DFT results

At the DFT (r2SCAN) level, tungsten monocarbide (space group #187) (WC-type structure, in shear on (11-22) along [-1-123], other stresses relaxed) shows a shortest W-C distance (among the unstrained crystal's neighbours, at the highest stress) of 2.16 Å and a longest W-C distance (among the unstrained crystal's neighbours, at the highest stress) of 2.36 Å.